First-principles data

r2SCAN meta-GGA gives Ta2CrAl3 (R-3m) a θCW of -712 K. r2SCAN+U predicts that NaCoScCl6 (P-31c) has a θCW of -0.60 K.